Compound; Case; Functional; Remark; Result
amorphous InGaZnO4 with 6.9 OH/nm²; band of the Ga-O stretch of OH bonded to Ga (one mode per cell) at the reacting site before the step O-SiH2(NHtBu)* + H2O → O-SiH2(OH)* + tBuNH2 (earlier: SiH2(NHtBu)2 binds at O-H and loses NHtBu as tBuNH2), 1.2 nm² supercell; r2SCAN+rVV10; "not checked against measurements; one small patch, and a learned potential made the glass"; infrared band strength per cell for out-of-plane polarisation 10 km/mol
α-cristobalite SiO2(101) with a single-silanol density of 4.9 nm⁻²; "band of the O-H stretch of OH bonded to Hf (the highest in wavenumber of 3 such; one mode per cell) at the reacting site before the step Hf-O-H* + SiH(NMe2)3 → Hf-O-SiH(NMe2)2* + HNMe2 (earlier: HfCl4 binds at O-H and loses Cl as HCl, then H2O replaces the grafted group's Cl with OH, releasing HCl (three times)), 1.6 nm² supercell"; PBEsol; "not checked against measurements; rough, from few k-points"; IR intensity per cell summed over both in-plane directions 78 km/mol
β-Si3N4(0001) covered with NH2 (6.0 nm⁻²) and NH (6.0 nm⁻²); "band of the C-C stretch of CH3 bonded to C (mixed with the N-C stretch of CH3 bonded to N; one mode per cell) at the reacting site after the step N-Hf(NH2)(NEtMe)2* + NH3 → N-Hf(NH2)2(NEtMe)* + HNEtMe (earlier: Hf(NEtMe)4 binds at N-H and loses NEtMe as HNEtMe, then NH3 replaces the grafted group's NEtMe with NH2, releasing HNEtMe), 1.5 nm² supercell"; PBEsol; "not checked against measurements; the product may have lower forms"; infrared band strength per cell for out-of-plane polarisation 6.7 km/mol
hydroxylated α-Al2O3(0001) surface with 15.3 bridging OH groups per nm²; "band of the umbrella of CH3 bonded to Al (the higher in wavenumber of 2 such; 4 modes per cell) at the reacting site after the step O-SiMe3* + Al2Me6 → O-Al2Me5* + SiMe4 (earlier: SiMe3(NMe2) binds at O-H and loses NMe2 as HNMe2), 1.4 nm² supercell"; rev-vdW-DF2; "not checked against measurements; the product may have lower forms"; infrared band strength per cell for out-of-plane polarisation 43 km/mol
hydroxyl-covered (0001) facet of hexagonal-phase La2O3 (10.0 OH/nm²); band of the O-H stretch of weakly hydrogen-bonded OH bonded to two La (one mode per cell) at the reacting site before the step O-H* + HfCl4 → O-HfCl3* + HCl, 1.2 nm² supercell; PBEsol; "not checked against measurements; one of several forms of this termination"; infrared band strength per cell for out-of-plane polarisation 0.1 km/mol
aminated monoclinic HfO2(001), with 3.8 bridging NH2 and 3.8 bridging OH per nm²; "band of the antisymmetric Si-C stretch of CH3 bonded to Si (mixed with the rock of CH3 bonded to Si; 2 modes per cell) at the reacting site after the step N-H* + SiMe3(NMe2) → N-SiMe3* + HNMe2, 1.1 nm² cell"; PBEsol; "not checked against measurements; the product may have lower forms"; infrared band strength per cell for out-of-plane polarisation 0.0 km/mol
Si(110) slab with H atoms on the remaining surface sites; band of the symmetric Ga-C stretch of CH3 bonded to Ga (one mode per cell) at the reacting site after the step Ga(CH3)3(g) → Ga(CH3)2* + CH3* (at two bonded surface atoms (bare Si and bare Si)), 1.3 nm² supercell; r2SCAN+rVV10; "not checked against measurements; the product may have lower forms"; infrared band strength per cell for out-of-plane polarisation 13 km/mol
adsorbate-free Mo(110); band of the antisymmetric C-H stretch of CH3 bonded to Al and Mo (one mode per cell) at the reacting site after the step AlMe3 → AlMe2* + Me*, 1.1 nm² supercell; r2SCAN+rVV10; "not checked against measurements; the product may have lower forms"; infrared band strength per cell for out-of-plane polarisation 0.0 km/mol
adsorbate-free Ru(0001); "band of the rock of CH3 bonded to Ru and Si (mixed with the rock of CH3 bonded to Si; the highest in wavenumber of 3 such; one mode per cell) at the reacting site after the step SiHMe3 → SiMe3* + H*, 1.0 nm² supercell"; r2SCAN+rVV10; "not checked against measurements; the product may have lower forms"; infrared band strength per cell for out-of-plane polarisation 37 km/mol